According to optB88-vdW, a neutral Hf vacancy (15-fold site) in Hf5AlSn2 (C2/c) (32-atom cell) has a mean density of states in a window of roughly ±0.4 eV centred on E_F of 0.850 states/eV per atom.

At the PBEsol level, Rh₂ZnGe (110) (P4/mmm, no. 123) (8.5 Å thick layer) shows a vacuum work function of 4.86 eV.

At the rev-vdW-DF2 level, TiHfNbC3 (I4mm) shows a mean density of states in a window of roughly ±0.2 eV centred on E_F of 0.265 states/eV per atom.

According to HSE06+D3, ordered In₀.₂₅Ga₀.₇₅Se (P2/m, no. 10) has a V/N of 26.4 A^3/atom.